r2SCAN run on monoclinic Sc2Ni2Al intermetallic [C2/c, No. 15] finished: quadrupole coupling size (Ni) = 16.8 MHz, highest NQR line (Ni) = 8.45 MHz, field gradient Vzz (Al) = -1.73 ×10²¹ V/m², field gradient's asymmetry (Al) = 0.52, quadrupole coupling size (Al) = 6.14 MHz, highest NQR line (Al) = 1.76 MHz
r2SCAN run on tetragonal Ba2Pt3InSn4 intermetallic [P-4m2, No. 115] finished: quadrupole coupling size (In) = 198 MHz, highest NQR line (In) = 33.0 MHz
r2SCAN run on tetragonal ZrCrAl5 intermetallic [P4/mmm, No. 123] finished: quadrupole coupling size (Cr) = 2.22 MHz, highest NQR line (Cr) = 1.11 MHz
r2SCAN run on orthorhombic SrZnZr2N4 (strontium zinc zirconium nitride) [Cmcm, No. 63] finished: quadrupole coupling size (Zn) = 8.58 MHz, highest NQR line (Zn) = 2.38 MHz, field gradient Vzz (Zr) = 3.35 ×10²¹ V/m², field gradient's asymmetry (Zr) = 0.56, quadrupole coupling size (Zr) = 14.2 MHz, highest NQR line (Zr) = 4.05 MHz